{"formula": "HgNa2SiS4", "sg": "I-42m", "xc": "MACE-MPA-0 (machine-learned potential)", "remark": "without LO-TO splitting", "top zone-centre optical mode [cm^-1]": 477}